Calculated properties

Ti2NpO6 (C2/m) was studied in DFT-r2SCAN, where its density equals 6.39 g cm⁻³, its energy above the convex hull of competing phases equals -14 meV per atom and its cohesive energy E_c equals 6.88 eV/atom.

Ir31W (Pm-3m) was studied in DFT-r2SCAN, where its density equals 22.38 g cm⁻³, its energy above the convex hull of competing phases equals 15 meV per atom, its cohesive energy E_c equals 7.18 eV/atom and its total DOS at the Fermi energy equals 0.92 per eV per atom.

CdCu2GeTe2S2 (C2) was studied in r²SCAN+rVV10, where its density equals 5.57 g cm⁻³, its energy above the convex hull of competing phases equals 39 meV per atom and its cohesive energy E_c equals 3.43 eV/atom.

NbGe (P2_13) was studied in DFT-r2SCAN, where its density equals 8.12 g cm⁻³, its energy above the convex hull of competing phases equals 69 meV per atom, its cohesive energy E_c equals 5.54 eV/atom and its total DOS at the Fermi energy equals 0.38 per eV per atom.

TiC2O6 (Pa-3) was studied in r²SCAN+rVV10, where its density equals 2.67 g cm⁻³, its energy above the convex hull of competing phases equals 38 meV per atom and its cohesive energy E_c equals 6.17 eV/atom.

Pd4DyP3 (P4/mmm) was studied in DFT-r2SCAN, where its density equals 8.84 g cm⁻³, its energy above the convex hull of competing phases equals 47 meV per atom and its total DOS at the Fermi energy equals 0.43 per eV per atom.

Ir5NiMg2B2 (P4/mbm) was studied in DFT-r2SCAN, where its density equals 14.33 g cm⁻³, its energy above the convex hull of competing phases equals -22 meV per atom, its cohesive energy E_c equals 6.04 eV/atom and its total DOS at the Fermi energy equals 0.37 per eV per atom.

Within DFT-r2SCAN, ZnMg3Te4 (P-43m) is found to have a density of 4.16 g cm⁻³, an energy above the convex hull of competing phases of 14 meV per atom and a cohesive energy E_c of 2.88 eV/atom.

DyAsTe (Pnma) was studied in optB86b-vdW, where its density equals 8.15 g cm⁻³ and its energy above the convex hull of competing phases equals -86 meV per atom.

Pd8MgH6 (P-1) was studied in DFT-r2SCAN, where its density equals 9.43 g cm⁻³, its energy above the convex hull of competing phases equals 33 meV per atom, its cohesive energy E_c equals 3.43 eV/atom and its total DOS at the Fermi energy equals 0.26 per eV per atom.

Within DFT-r2SCAN, Pt8V (I4/mmm) is found to have a density of 19.85 g cm⁻³, an energy above the convex hull of competing phases of -31 meV per atom, a cohesive energy E_c of 5.86 eV/atom and a total DOS at the Fermi energy of 1.05 per eV per atom.

NiIrSb6 (C2/m) was studied in r²SCAN+rVV10, where its density equals 8.29 g cm⁻³, its energy above the convex hull of competing phases equals 36 meV per atom, its cohesive energy E_c equals 3.89 eV/atom and its total DOS at the Fermi energy equals 0.39 per eV per atom.

LiVF6 (C2/m) was studied in DFT-r2SCAN, where its density equals 2.82 g cm⁻³ and its cohesive energy E_c equals 4.48 eV/atom.

PrHfSbO6 (P312) was studied in DFT-r2SCAN, where its density equals 6.97 g cm⁻³ and its energy above the convex hull of competing phases equals 47 meV per atom.

Within DFT-r2SCAN, Nb2Ti2C3N (R-3m) is found to have a density of 6.52 g cm⁻³, an energy above the convex hull of competing phases of 18 meV per atom, a cohesive energy E_c of 7.29 eV/atom and a total DOS at the Fermi energy of 0.34 per eV per atom.

In experiments on Fe0.5Ni0.5As2 (alloy, loellingite, Pnnm), the density is 7.28 g/cm³. Within DFT-r2SCAN, NiFeAs4 (P2_1/c) is found to have a density of 7.23 g cm⁻³, an energy above the convex hull of competing phases of 18 meV per atom, a cohesive energy E_c of 3.67 eV/atom and a total DOS at the Fermi energy of 0.16 per eV per atom.

In the lab, MnO2 (I4/m) shows a density of 4230 kg/m³ (cryptomelane, α). Within r²SCAN+U, MnO2 (I4/m) is found to have a density of 4.27 g cm⁻³ and an energy above the convex hull of competing phases of 8 meV per atom.

Measurements on CuPbAsS3 (Pmn21) find a density of 5.44 g/cm³ (seligmannite). CuPbAsS3 (Pmn2_1) was studied in r²SCAN+rVV10, where its density equals 5.43 g cm⁻³, its energy above the convex hull of competing phases equals 12 meV per atom and its cohesive energy E_c equals 3.64 eV/atom.

Within r²SCANh, Cd8Be7CaGe16P32 (I-4) (nonmagnetic calculation) is found to have a density of 4.04 g cm⁻³.

Within DFT-PBEsol, Al2Co3Sc (P-3m1) is found to have a density of 6.22 g cm⁻³, an energy above the convex hull of competing phases of 14 meV per atom and a total DOS at the Fermi energy of 0.22 per eV per atom.

V7O13 (P-1) was studied in r²SCAN+U+rVV10, where its density equals 4.70 g cm⁻³ and its energy above the convex hull of competing phases equals 4 meV per atom.

GaMgAgSe3 (Cm) was studied in r²SCAN+rVV10, where its density equals 4.84 g cm⁻³, its energy above the convex hull of competing phases equals 37 meV per atom and its cohesive energy E_c equals 3.48 eV/atom.

Within r²SCAN+rVV10, HfZr2N4 (Pnma) is found to have a density of 8.52 g cm⁻³, an energy above the convex hull of competing phases of 45 meV per atom and a cohesive energy E_c of 7.27 eV/atom.

Sn2CdBeAs4 (I-42m) was studied in r²SCAN+rVV10, where its density equals 5.53 g cm⁻³, its energy above the convex hull of competing phases equals 10 meV per atom and its cohesive energy E_c equals 3.26 eV/atom.

Within DFT-r2SCAN, Ga2NiY (Cmcm) is found to have a density of 6.96 g cm⁻³, an energy above the convex hull of competing phases of 14 meV per atom, a cohesive energy E_c of 4.31 eV/atom and a total DOS at the Fermi energy of 0.36 per eV per atom.

Within DFT-r2SCAN, γ-Sn2Bi2O7 is found to have a density of 8.50 g cm⁻³, an energy above the convex hull of competing phases of 22 meV per atom and a cohesive energy E_c of 4.43 eV/atom.

AlZnGd (P6_3/mmc) was studied in r²SCAN+rVV10, where its density equals 6.66 g cm⁻³, its energy above the convex hull of competing phases equals 16 meV per atom, its cohesive energy E_c equals 3.71 eV/atom and its total DOS at the Fermi energy equals 0.43 per eV per atom.

Within DFT-r2SCAN, MnIr3 (P63/mmc) is found to have a density of 18.87 g cm⁻³, an energy above the convex hull of competing phases of 53 meV per atom, a cohesive energy E_c of 6.33 eV/atom and a total DOS at the Fermi energy of 0.95 per eV per atom.

Within DFT-r2SCAN, HfLaSbO6 (P312) is found to have a density of 6.84 g cm⁻³, an energy above the convex hull of competing phases of 37 meV per atom and a cohesive energy E_c of 6.27 eV/atom.

Pd2LuGe (Pnma) was studied in DFT-r2SCAN, where its density equals 10.86 g cm⁻³, its energy above the convex hull of competing phases equals -7 meV per atom, its cohesive energy E_c equals 5.01 eV/atom and its total DOS at the Fermi energy equals 0.28 per eV per atom.

Within DFT-r2SCAN, Ir16GaCa7O48 (Cm) is found to have a density of 7.69 g cm⁻³, an energy above the convex hull of competing phases of 51 meV per atom and a cohesive energy E_c of 5.06 eV/atom.

Within r²SCAN+rVV10, K4ZrTe4 (P42/nmc) is found to have a density of 3.38 g cm⁻³, an energy above the convex hull of competing phases of -6 meV per atom and a cohesive energy E_c of 3.41 eV/atom.